Calculated properties

- InLaNi₄ (space group #216): MACE-MPA-0 (machine-learned potential) cell volume per atom 16 Å³ per atom
- CoInSi (space group #11), biaxial ε∥ = +2%, (010) plane: HSE06 electronic density of states near the Fermi level (within about 0.2 eV) 0.420 states/eV per atom, strain energy Es 7.199 meV/atom, mean biaxial stress (tension positive) 3.873 GPa